Computed values

compound & space group & system & functional & result \\
\hline
rhombohedral Bi1 Cr1 Te2 & R-3m & - & PBEsol+DMFT & largest long-lived d-shell local moment in the paramagnetic state 3.140 Bohr magnetons; maximum instantaneous local moment of a d shell 3.387 Bohr magnetons \\
TiFeCoSi & P4222 & - & PBEsol+DMFT & largest long-lived d-shell local moment in the paramagnetic state 0.308 Bohr magnetons; maximum instantaneous local moment of a d shell 1.668 Bohr magnetons; quasi-particle mass in units of the bare band mass 1.492 \\
rhombohedral Cu3 Ni1 Pd1 Sc1 & R3m & +0.5% biaxial strain in the (0001) plane & PBEsol+DMFT & largest long-lived d-shell local moment in the paramagnetic state 0.061 Bohr magnetons; maximum instantaneous local moment of a d shell 0.974 Bohr magnetons; quasi-particle mass in units of the bare band mass 1.128 \\
monoclinic O8 Rh1 S1 Se1 & Cm & - & PBEsol+DMFT & largest long-lived d-shell local moment in the paramagnetic state 0.845 Bohr magnetons; maximum instantaneous local moment of a d shell 1.429 Bohr magnetons \\
tetragonal Mo1 Ni1 Ru2 & P4/mmm & - & PBEsol+DMFT & largest long-lived d-shell local moment in the paramagnetic state 0.120 Bohr magnetons; maximum instantaneous local moment of a d shell 1.764 Bohr magnetons; quasi-particle mass in units of the bare band mass 1.239 \\
monoclinic Fe1 Mn1 O3 & P2$_{1}$/m & at 12 GPa & PBEsol+DMFT & largest long-lived d-shell local moment in the paramagnetic state 3.763 Bohr magnetons; maximum instantaneous local moment of a d shell 3.795 Bohr magnetons \\
trigonal C2 Ga2 Mn1 V3 & P-3m1 & P-3m1 order with 17% unlike pairs & PBEsol+DMFT & largest long-lived d-shell local moment in the paramagnetic state 1.656 Bohr magnetons; maximum instantaneous local moment of a d shell 2.477 Bohr magnetons \\
monoclinic Ge2 Ni1 & C2/m & - & PBEsol+DMFT & largest long-lived d-shell local moment in the paramagnetic state 0.040 Bohr magnetons; maximum instantaneous local moment of a d shell 0.996 Bohr magnetons; quasi-particle mass in units of the bare band mass 1.115 \\
orthorhombic Co2 S1 & Cmcm & at 8 GPa & PBEsol+DMFT & largest long-lived d-shell local moment in the paramagnetic state 0.277 Bohr magnetons; maximum instantaneous local moment of a d shell 1.482 Bohr magnetons; quasi-particle mass in units of the bare band mass 1.579 \\
tetragonal Ag1 Al1 Ni2 Te4 & I-42m & on the lattice of AgZn2AlTe4 & PBEsol+DMFT & largest long-lived d-shell local moment in the paramagnetic state 0.365 Bohr magnetons; maximum instantaneous local moment of a d shell 1.055 Bohr magnetons; quasi-particle mass in units of the bare band mass 1.720 \\
monoclinic Al3 Co2 Cu2 & C2/m & - & PBEsol+DMFT & largest long-lived d-shell local moment in the paramagnetic state 0.286 Bohr magnetons; maximum instantaneous local moment of a d shell 1.382 Bohr magnetons; quasi-particle mass in units of the bare band mass 1.484 \\
hexagonal As1 C2 Ge1 Mo4 & P-6m2 & - & PBEsol+DMFT & largest long-lived d-shell local moment in the paramagnetic state 0.146 Bohr magnetons; maximum instantaneous local moment of a d shell 1.753 Bohr magnetons; quasi-particle mass in units of the bare band mass 1.117 \\
orthorhombic Co3 Nb1 Ti2 & Amm2 & - & PBEsol+DMFT & largest long-lived d-shell local moment in the paramagnetic state 0.463 Bohr magnetons; maximum instantaneous local moment of a d shell 1.756 Bohr magnetons; quasi-particle mass in units of the bare band mass 1.606 \\
tetragonal Hf2 Ru1 & I4/mmm & on the lattice of Nb2Ru & PBEsol+DMFT & largest long-lived d-shell local moment in the paramagnetic state 0.074 Bohr magnetons; maximum instantaneous local moment of a d shell 1.456 Bohr magnetons; quasi-particle mass in units of the bare band mass 1.039 \\
orthorhombic Ge4 La1 Ni2 Y1 & Amm2 & -0.75% biaxial strain in the (001) plane & PBEsol+DMFT & largest long-lived d-shell local moment in the paramagnetic state 0.049 Bohr magnetons; maximum instantaneous local moment of a d shell 0.985 Bohr magnetons; quasi-particle mass in units of the bare band mass 1.099 \\
FeCl2F6 & R-3 & at 3 GPa & PBEsol+DMFT & largest long-lived d-shell local moment in the paramagnetic state 2.937 Bohr magnetons; maximum instantaneous local moment of a d shell 3.147 Bohr magnetons \\
tetragonal La1 Ni2 S4 & I4$_{1}$/a & - & PBEsol+DMFT & largest long-lived d-shell local moment in the paramagnetic state 0.374 Bohr magnetons; maximum instantaneous local moment of a d shell 1.023 Bohr magnetons; quasi-particle mass in units of the bare band mass 1.654 \\
Heusler TiCo$_{2}$Al & Fm-3m & +3% uniaxial strain along [001] & PBEsol+DMFT & largest long-lived d-shell local moment in the paramagnetic state 0.333 Bohr magnetons; maximum instantaneous local moment of a d shell 1.583 Bohr magnetons; quasi-particle mass in units of the bare band mass 1.635 \\
rhombohedral C3 Fe6 N2 & R-3m & at 6 GPa & PBEsol+DMFT & largest long-lived d-shell local moment in the paramagnetic state 0.475 Bohr magnetons; maximum instantaneous local moment of a d shell 1.896 Bohr magnetons; quasi-particle mass in units of the bare band mass 1.550 \\
FeSi-type CoSi & - & -1% uniaxial strain along [111] & PBEsol+DMFT & largest long-lived d-shell local moment in the paramagnetic state 0.057 Bohr magnetons; maximum instantaneous local moment of a d shell 1.313 Bohr magnetons; quasi-particle mass in units of the bare band mass 1.265 \\
BaIrRhO6 & P312 & at 4 GPa & PBEsol+DMFT & largest long-lived d-shell local moment in the paramagnetic state 0.000 Bohr magnetons; maximum instantaneous local moment of a d shell 1.280 Bohr magnetons; quasi-particle mass in units of the bare band mass 1.014 \\
tetragonal Co3 Fe1 Ni3 & I4mm & - & PBEsol+DMFT & largest long-lived d-shell local moment in the paramagnetic state 1.859 Bohr magnetons; maximum instantaneous local moment of a d shell 2.421 Bohr magnetons \\
orthorhombic Au5 Cr1 & Cmmm & -2.4% uniaxial strain along [010] & PBEsol+DMFT & largest long-lived d-shell local moment in the paramagnetic state 4.441 Bohr magnetons; maximum instantaneous local moment of a d shell 4.509 Bohr magnetons \\
GaVO4 & Pnc2 & - & PBEsol+DMFT & largest long-lived d-shell local moment in the paramagnetic state 0.000 Bohr magnetons; maximum instantaneous local moment of a d shell 1.454 Bohr magnetons \\